Computed values

Formula & Space group & Functional & Remark & Energy of mixing from NaSi2N3 and LiSi2N3 in the Cmc21 structure [meV/atom] \\
\hline
monoclinic NaLiSi4N6 & Cm, #8 & DFT (PBE) & doubtful: it includes the strain energy of another functional's geometry & 11.87 \\